First-principles data

## Ba2CaCuMn2F14 (space group C2/c)
r2SCAN+U results
single-axis rms displacement u_rms (Ba, 298 K): 0.099 Å
single-axis rms displacement u_rms (Ca, 298 K): 0.090 Å
single-axis rms displacement u_rms (Cu, 298 K): 0.092 Å
single-axis rms displacement u_rms (Mn, 298 K): 0.085 Å
single-axis rms displacement u_rms (F, 298 K): 0.119 Å

## GdMn2O5 (space group No. 55)
r2SCAN+U results
single-axis rms displacement u_rms (Gd, 298 K): 0.061 Å
single-axis rms displacement u_rms (Mn, 298 K): 0.057 Å
single-axis rms displacement u_rms (O, 298 K): 0.071 Å

## ordered Mg0.5Cd0.5SnAs2 (space group No. 82)
r2SCAN+rVV10 results
single-axis rms displacement u_rms (Mg, 298 K): 0.125 Å
single-axis rms displacement u_rms (Cd, 298 K): 0.133 Å
single-axis rms displacement u_rms (Sn, 298 K): 0.106 Å
single-axis rms displacement u_rms (As, 298 K): 0.109 Å

## La6NbO12 (space group No. 148)
r2SCAN results
single-axis rms displacement u_rms (La, 298 K): 0.080 Å
single-axis rms displacement u_rms (Nb, 298 K): 0.070 Å
single-axis rms displacement u_rms (O, 298 K): 0.094 Å

## Ca3Cu2O4Br2 (space group I4/mmm)
r2SCAN+rVV10 results
single-axis rms displacement u_rms (Ca, 298 K): 0.089 Å
single-axis rms displacement u_rms (Cu, 298 K): 0.076 Å
single-axis rms displacement u_rms (O, 298 K): 0.092 Å
single-axis rms displacement u_rms (Br, 298 K): 0.106 Å

## Pd2Ga2Al (space group No. 164)
r2SCAN results
single-axis rms displacement u_rms (Pd, 298 K): 0.078 Å
single-axis rms displacement u_rms (Ga, 298 K): 0.089 Å
single-axis rms displacement u_rms (Al, 298 K): 0.094 Å

## SrZnMn(PO4)2 (space group No. 2)
r2SCAN+U results
single-axis rms displacement u_rms (Sr, 298 K): 0.095 Å
single-axis rms displacement u_rms (Zn, 298 K): 0.095 Å
single-axis rms displacement u_rms (Mn, 298 K): 0.089 Å
single-axis rms displacement u_rms (P, 298 K): 0.075 Å
single-axis rms displacement u_rms (O, 298 K): 0.098 Å

## C4H6CuO6 (space group No. 14)
r2SCAN+rVV10 results
single-axis rms displacement u_rms (Cu, 298 K): 0.130 Å
single-axis rms displacement u_rms (H, 298 K): 0.202 Å
single-axis rms displacement u_rms (C, 298 K): 0.134 Å
single-axis rms displacement u_rms (O, 298 K): 0.141 Å